| Formula | Space group | Functional | Net magnetic moment [μB per atom] |
|---|---|---|---|
| aluminum oxyiodide | Pmmn | r2SCAN+D4 | 0.00 |
| zirconium tetrachloride | Cmmm | r2SCAN+rVV10 | 0.00 |
| ClGaGe4S | R3m | vdW-DF3-opt2 | 0.00 |
| CaScTaN3 | P3m1 | r2SCAN+rVV10 | 0.00 |